{"compound": "Ta6NiPt3", "space_group": "Amm2, #38", "system": "ε_biax = +1.5% in the (100) plane, all other strains zero", "method": "r²SCAN", "remark": "without LO-TO splitting", "top zone-centre optical mode [1/cm]": 174}
{"compound": "MgCdSeTe", "space_group": "R3m", "method": "PBEsol+D3(BJ)", "harmonic average of the effective mass of holes over crystal directions [m_0]": 0.253}
{"compound": "PbGe2SeTe2", "space_group": "P3m1, #156", "method": "HSE06", "calculated band gap Eg [eV]": 0.94}
{"compound": "Cd4ZnSeTe4", "space_group": "I-4m2", "system": "-1.5% biaxial strain in the (001) plane", "method": "HSE06", "unit-cell parameter a [Å]": 4.450, "lattice parameter c [Å]": 32.66, "ρ [g/cm3]": 5.673, "mean distance to the closest neighbouring atom [Å]": 2.733, "shortest Cd–neighbor distance in the first coordination shell [Å]": 2.682, "largest Cd–ligand distance in the first coordination shell [Å]": 2.820}
{"compound": "VPdSi", "space_group": "P6_3mc, #186", "system": "at the lattice parameters of VCoSi", "method": "vdW-DF-cx", "calculated band gap Eg [eV]": 0.00}
{"compound": "Al5P3As2", "space_group": "C2, #5", "method": "PBEsol", "average volume per atom [A^3/atom]": 21.4}
{"compound": "Sc6Al2NO", "space_group": "Fm-3m", "method": "PBEsol", "lowest Γ-point phonon frequency excluding acoustic modes (imaginary reported as negative) [1/cm]": 120.2, "λe-ph": 0.231, "electronic mean free path at room temperature [nm]": 7.115}
{"compound": "BaSrTe2", "space_group": "P4/mmm, #123", "system": "at 1 GPa", "method": "r²SCAN", "average volume per atom [A^3/atom]": 39.9}
{"compound": "Mg2PI", "space_group": "R3m, #160", "method": "r²SCAN+D3(BJ)", "remark": "doubtful: it includes the strain energy of another functional's geometry", "ΔEf [eV/atom]": -0.94}
{"compound": "ilmenite-type lithium niobate", "space_group": "R-3, #148", "system": "ε_biax = -0.5% in the (0001) plane", "method": "DD-RSH-CAM", "calculated minimum vertical band gap [eV]": 6.918, "experiment": "unstrained LiNbO3 (R3c): smallest direct gap = 3.8 eV (single crystal, optical absorption)"}
{"compound": "Ag2HgHfSTe3", "space_group": "Cm, #8", "method": "HSE06", "calculated minimum vertical band gap [eV]": 1.370}
{"compound": "CaZnAl", "space_group": "F-43m, #216", "method": "MS1", "average volume per atom [A^3/atom]": 24.3}
{"compound": "Li2PdGa", "space_group": "F-43m, #216", "method": "r²SCAN", "λe-ph": 0.440, "electronic mean free path at room temperature [nm]": 9.833}
{"compound": "NaLi3Sr2O4", "space_group": "Cm", "method": "SevenNet-0 (machine-learned potential)", "average volume per atom [A^3/atom]": 13.3}
{"compound": "IrTaO4", "space_group": "I4_1md, #109", "method": "SevenNet-l3i5 (machine-learned potential)", "remark": "without LO-TO splitting", "top zone-centre optical mode [1/cm]": 793}
{"compound": "germanium disulfide (GeS2)", "space_group": "Fdd2, #43", "system": "[001]–[010] shear strain: +3%", "method": "r²SCAN", "calculated band gap Eg [eV]": 2.82, "experiment": "unstrained GeS2 (amorphous): optical gap = 3.2 eV (298 K, approximate)"}
{"compound": "Sr2Ca2Ru4SiGe3", "space_group": "I4mm, #107", "system": "ε_biax = +2.4% in the (001) plane, all other strains zero", "method": "rev-vdW-DF2", "mean density of states in a window of roughly ±0.4 eV centred on EF [states/eV per atom]": 0.408}
{"compound": "Na2ZnPbSeS3", "space_group": "Cm, #8", "method": "B1WC", "calculated band gap Eg [eV]": 1.25}
{"compound": "Ga5P3AsSb", "space_group": "R3m, #160", "method": "PBEsol", "remark": "without LO-TO splitting", "top zone-centre optical mode [1/cm]": 364}
{"compound": "BaSrO4", "space_group": "Cmmm", "system": "-0.5% biaxial strain in the (100) plane", "method": "PBEsol", "energy relative to the unstrained structure [meV per atom]": 0.554, "average in-plane normal stress (+ tensile, − compressive) [GPa]": -0.875}
{"compound": "ZrIr2Pd", "space_group": "P4/mmm, #123", "method": "HSE06", "lowest Γ-point phonon frequency excluding acoustic modes (imaginary reported as negative) [1/cm]": 128.7}
{"compound": "Zr2Ir3Cd2", "space_group": "R-3m, #166", "method": "r²SCAN", "ρ [g/cm3]": 12.37, "mean distance to the closest neighbouring atom [Å]": 2.736, "unit-cell parameter a [Å]": 4.588, "average distance from the Cd site to its 11 nearest neighbors [Å]": 3.018}
{"compound": "HgZn3TeSe3", "space_group": "Pm, #6", "method": "rSCAN", "remark": "doubtful: it includes the strain energy of another functional's geometry", "ΔEf [eV/atom]": -0.61}
{"compound": "AlBiSe3", "space_group": "C2/m, #12", "method": "HSE06+D3(BJ)", "calculated minimum vertical band gap [eV]": 1.717}